Simulation summary

Stillinger-Weber (force field) predicts that Zn2SSe in R3m, no. 160 has a volume of 21.4 Å³/atom.

GFN1-xTB (tight binding) predicts that Si3C5 in P-43m, no. 215 has a volume of 9.7 Å³/atom.